Within LAK, a (10-10)-oriented slab of aluminum arsenide (about 14 Å thick, with Sb for the outermost As) is found to have an E_vac − E_CBM of 3.5 eV.
Within PBEsol, Sc3BiO6 (R3, rhombohedral) is found to have a m_e* of 1.29 m0.